monoclinic TaFeTe2 [P21/c, No. 14] was studied in r2SCAN+rVV10, where its elastic constant (C11) equals 50.1 GPa, its elastic constant (C12) equals 14.0 GPa, its elastic constant (C13) equals 31.3 GPa, its elastic constant (C22) equals 116 GPa, its elastic constant (C23) equals 17.8 GPa and its elastic constant (C33) equals 109 GPa.
high-temperature monoclinic chromium triiodide was studied in r2SCAN+U+rVV10, where its elastic constant (C46) equals -0.8 GPa.
HfAuZn11 [C2/m] was studied in r2SCAN, where its elastic constant (C46) equals -2.2 GPa.
monoclinic RhMgCa2O6 [C2/m, No. 12] was studied in r2SCAN, where its elastic constant (C11) equals 248 GPa, its elastic constant (C12) equals 76.8 GPa, its elastic constant (C13) equals 112 GPa, its elastic constant (C22) equals 242 GPa, its elastic constant (C23) equals 93.8 GPa and its elastic constant (C33) equals 245 GPa.